Calculated properties

methyl-terminated amorphous SiO₂ with residual OH (2.8 Si-CH₃ and 1.4 OH per nm²), a model of SiOCH, reaction O-H* + HfCp(NMe2)3 → O-Hf(NMe2)3* + CpH (HfCp(NMe2)3 = (cyclopentadienyl)tris(dimethylamido)hafnium), 1.45 nm² surface unit cell, gas-phase pressure of 10 Pa by transition-state theory on r²SCAN+rVV10 (remark: this method missed its lab check on sticking probabilities; one patch of a glass that a learned potential made; the slab may have a lower form; with estimated vibrations) => log10 of the net rate per site in s⁻¹ at 150 °C, ignoring competing reactions -4.8, log10 of the net rate per site in s⁻¹ at 250 °C, ignoring competing reactions -4.5, log10 of the net rate per site in s⁻¹ at 350 °C, ignoring competing reactions -4.3, log10 of the net rate per site in s⁻¹ at 450 °C, ignoring competing reactions -4.1
InGaZnO4 (R3m) with Sn on 25% of the In sites (3.1×10²¹ cm⁻³), crystal with Ga and Zn in separate layers, periodic array of neutral dopants, at the undoped r2SCAN lattice, no spin-orbit coupling by r²SCAN (remark: not checked against measurements) => free-electron count per dopant 1
polar orthorhombic (Pca21) Hf₀.₅Zr₀.₅O₂ with Mg on 9.38% of the cation sites and compensating vacancies on 4.69% of the O sites, σ = 0, Zr₁₅Hf₁₄Mg₃O₆₁ SQS (one configuration), homogeneous P reversal through P4_2/nmc by HSE06 on r²SCAN+rVV10 geometries (remark: not checked against measurements; the reversed state isn't stable) => barrier to reach the tetragonal phase 8.6 meV per formula unit
K atom inserted into amorphous La₂Si₂O₇, Fermi level at the middle of the band gap by DD-PBE0 on r²SCAN geometries (remark: not checked against measurements; a learned potential made the glass) => ground-state charge state 1 e
adsorbed BCl₂ on Ru(0001) with preadsorbed B at 23.6 atoms/nm², in-plane cell area 1.02 nm² by RPBE//rev-vdW-DF2 (remark: the same calculation in rev-vdW-DF2 missed its lab check on clean surfaces; the layer has a lower arrangement that the search missed; the search may have missed a lower arrangement of the layer) => ΔEf (vs. HCl(g), BH₃(g), H₂(g)) -2.10 eV
hexagonal NbSi₂ (niobium disilicide) in P6₄22, (101̄1) facet, outer planes as cut: Si/Si/Si/Si at depths of 0.0/0.6/0.7/1.3 Å by r²SCAN+rVV10//rev-vdW-DF2 (remark: not checked against measurements) => specific surface energy (at mid-range chemical potentials) 2.4 J m⁻²
the reaction Ru(CH2C(CH)CH2)(CO)3* → Ru(CO)3* + CH2C(CH)CH2* on Al-terminated RuAl(100) by harmonic transition-state theory on rev-vdW-DF2 (remark: this method missed its lab check on barriers) => log10(kf/s⁻¹) at 200 °C 8.9, log10(kf/s⁻¹) at 300 °C 9.7, log10(kf/s⁻¹) at 400 °C 10.3, base-10 logarithm of the per-site reverse rate constant in s⁻¹ at 300 °C and unit coverages 2.2
thiophene adsorbed on bare β-Mo2N(001), coverage 0.69 per nm², intact by r²SCAN+rVV10 (remark: the surface is metastable, as it has a lower form) => distortion energy of the surface on adsorption 0.71 eV, deformation energy of the adsorbate 2.36 eV, interaction energy between the deformed adsorbate and the deformed surface -5.99 eV, nonlocal correlation contribution to the adsorption energy (dispersion) -0.59 eV
reaction [RuCl2(CO)3]2(g) + 5/3 Si3H8(g) → Ru2Si3(s) + 2 SiCl2(g) + 6 CO(g) + 20/3 H2(g) by optB88-vdW//rev-vdW-DF2 (remark: this method missed its lab check, putting depositions too far uphill) => electronic reaction energy ΔEr 2.59 eV, reaction free energy at 200 °C with each gas at 1 bar -5.49 eV, reaction free energy at 300 °C with each gas at 1 bar -7.01 eV, reaction free energy at 400 °C with each gas at 1 bar -8.52 eV
the reaction Ir(Me-amd)(CO)* → Ir(Me-amd)* + CO* on Al/Ir-terminated IrAl(110), Me-amd: N,N'-dimethylacetamidinate by harmonic transition-state theory on rev-vdW-DF2 (remark: this method missed its lab check on barriers) => log10(kf/s⁻¹) at 200 °C 1.1, log10(kf/s⁻¹) at 300 °C 3.2, log10(kf/s⁻¹) at 400 °C 4.6, base-10 logarithm of the per-site reverse rate constant in s⁻¹ at 300 °C and unit coverages 4.8
gas-phase oxidative addition Rh(C2H4)2(acac) + NH3 → RhH(C2H4)2(acac)(NH2), acac: acetylacetonate by r²SCAN-D4//ωB97X-D3(BJ) (remark: the same calculation in ωB97M-V missed its lab check on activation energies) => enthalpy barrier at 298 K with respect to the free reactants on the singlet potential energy surface 139.7 kJ mol⁻¹
native oxide of molybdenum, modeled as amorphous MoO₃ with 4.1 OH per nm², MoCl5 adsorbed on a full inhibitor layer of aniline (bound by aniline + OH* → C6H6N* + H2O; 2.7 per nm²), 1.46 nm² surface unit cell, gas-phase pressure of 10 Pa by transition-state theory on r²SCAN+rVV10 (remark: not checked against measurements; one patch of a glass that a learned potential made; with estimated vibrations) => log10 of the fractional coverage of physisorbed or chemisorbed intact molecules in equilibrium with the gas at 400 °C, not counting reactions -5.6
amorphous InGaZnO4 with 6.9 OH per nm², band of the bend of OH bonded to In and Zn (mixed with the bend of OH bonded to two Zn; the lower in wavenumber of 2 such; one mode per cell), 1.2 nm² cell by r²SCAN+rVV10 (remark: such values missed their lab check in r2SCAN+rVV10; one small patch, and a learned potential made the glass) => harmonic vibrational frequency 602 cm-1, harmonic wavenumber after deuteration (H → D) 458 cm-1
a-InGaZnO (In:Ga:Zn = 2:3:1), In atom (bonded to 6 O; to 5 O without the defect; 2.89 Å from the defect) at interstitial H (charge -1; as a hydroxyl; nearest metals Ga at 2.5 Å, Ga at 2.6 Å, Ga at 2.6 Å, In at 2.9 Å and In at 2.9 Å) by LAK on r²SCAN geometries (remark: such values missed their lab check, which had only other elements; a learned potential made the glass; it may ionize in a larger cell; metals trap two of the electrons, and in HSE06 such forms are almost never as stable as charge +1) => ¹¹⁵In C_Q 121 MHz
amorphous gallium zinc oxide with an atomic Ga:Zn ratio of 2:1, Ga atom (bonded to 4 O at 1.81 to 1.87 Å), undefected host, quenched structure no. 2 by LAK on r²SCAN geometries (remark: such values missed their lab check; a learned potential made the glass) => NQCC C_Q for Ga-71 16.0 MHz
SiClF₃ adsorbed on the Si-terminated NiSi₂(111) surface by optB88-vdW//rev-vdW-DF2 (remark: the same calculation in rev-vdW-DF2 missed its lab check on binding energies) => harmonic Gibbs free energy of adsorption at 10 Pa and 200 °C 0.82 eV, harmonic Gibbs free energy of adsorption at 10 Pa and 300 °C 1.04 eV, harmonic Gibbs free energy of adsorption at 10 Pa and 400 °C 1.27 eV
a-HfO₂ slab with 6.7 surface OH per nm², reaction C3H9OSi* + H* → C3H10OSi at a full inhibitor layer of methoxytrimethylsilane (bound by SiMe3(OMe) + H* → SiC3H9* + CH4O; 2.5 per nm²), A = 1.19 nm² per cell by r²SCAN+rVV10 (remark: one patch of a glass that a learned potential made) => Bader charge on the reacting Hf atom in the transition state 2.73 e, Bader charge on the reacting H atom in the transition state 0.64 e
SiH₂F₂* on Mo(111) by RPBE//rev-vdW-DF2 (remark: the same calculation in rev-vdW-DF2 missed its lab check on binding energies; some starts fell apart, so it may be short-lived) => harmonic Gibbs free energy of adsorption at 10 Pa and 200 °C 0.32 eV, harmonic Gibbs free energy of adsorption at 10 Pa and 300 °C 0.57 eV, harmonic Gibbs free energy of adsorption at 10 Pa and 400 °C 0.81 eV
S at the Rh(111)/TaN(0001) coincidence interface with N-terminated WC-type TaN, area per solute 1.00 nm², supercell with 16:13 surface cells, rotation angle 13.9°, in-plane strains in TaN of 1.5% and 1.5% by r²SCAN (remark: this method missed its lab check; an idealized interface, with no sites tried inside the TaN; the fracture surfaces are metastable; the host has moments that may be an artifact) => solute-induced change in the work of separation per solute atom in the Rice-Wang model, solute on the TaN side after fracture (negative = embrittling) -1.07 eV, segregation-induced change in W_sep per unit area (solute staying on the TaN fracture surface) -0.17 J m⁻²
the transition state of the gas-phase oxidative addition Ni(PF3)3 + HCl → NiHCl(PF3)3, singlet path by ωB97X-D3(BJ) => magnitude of the imaginary vibrational frequency 658 cm-1, sum of Hirshfeld atomic charges Σq over the fragment from reactant 1 0.16 e
trigonal Ta₂C (ditantalum carbide) in P3̄m1, Al substituting for Ta, rich conditions defined by equilibrium with the elemental solids or by vacancy formation energies falling to zero, other intermetallic or compound phases disregarded by optB86b-vdW on r²SCAN geometries (remark: not checked against measurements) => Al impurity formation energy in the Ta-rich limit, referenced to bulk Al 1.75 eV, Al impurity formation energy in the C-rich limit, referenced to bulk Al 0.75 eV
B20 cobalt monosilicide in P2₁3, In substituting for Si by GGA-PBEsol (remark: not checked against measurements) => trace of the relaxation volume tensor 9.7 Å³, slope of the defect formation energy versus biaxial strain in the (001) plane (tensile positive) -177 meV/%, slope of defect formation energy vs. axial tensile strain, uniaxial stress in the [100] direction -64 meV/%
amorphous In-Ga-Zn oxide (In:Ga:Zn = 4:1:1), O vacancy (charge +1; the missing O was bonded to 2 In and 1 Ga; nearest metals In at 1.5 Å, Ga at 2.6 Å, In at 2.7 Å, Zn at 3.2 Å and In at 4.7 Å) by r²SCAN (remark: not checked against measurements; a learned potential made the glass; this form is never the stable one in HSE06) => overall ESR hyperfine broadening from In, Ga and H nuclei (standard deviation σ) 637.1 mT, root-mean-square width of the entire electron spin resonance spectrum arising from indium, gallium and hydrogen hyperfine interactions (neglecting the nucleus that broadens it most) 9.2 mT, spin participation ratio (as a fraction of a cell of about 170 atoms) 0.023
Rh(cod)Cp adsorbed on Rh(111) precovered with 7.6 O per nm², 1.57 nm² cell, cod: 1,5-cyclooctadiene by rev-vdW-DF2 (remark: the search may have missed a lower arrangement of the layer) => Bader charge on the adsorbate (net) 0.51 e, adsorption-induced work function change -1.76 eV, highest harmonic wavenumber of the adsorbate 3150 cm-1